Calculations on the reaction Hf(NMe2)4 → HfC8H24N4(H)* (in which the surface's O-H bond parts, with what it took from the surface in brackets; Hf(NMe2)4 = tetrakis(dimethylamido)hafnium) at a full inhibitor layer of butyl(dimethylamino)dimethylsilane (bound by SiMe2(nBu)(NMe2) + H* → SiC6H15* + C2H7N; 2.5 per nm²) on a-HfO2 (6.7 OH/nm²) (1.19 nm² cell, gas at 10 Pa) with transition-state theory on ωB97M-V//r2SCAN+rVV10 (remark: not checked against measurements; a product has no bond to the surface, and might desorb; one patch of a glass that a learned potential made; the product can fall back, so it assumes a further step that takes 1 s; with estimated vibrations) yield a log10(net TOF / s⁻¹) at 150 °C, without competing reactions of -20.7, a log10(net TOF / s⁻¹) at 250 °C, without competing reactions of -20.7 and a log10(net TOF / s⁻¹) at 350 °C, without competing reactions of -20.8.